Task: estimate the PBE result for the LaAg2In (111) surface in Fm-3m.
Answer: surface energy per unit area 0.9 J/m2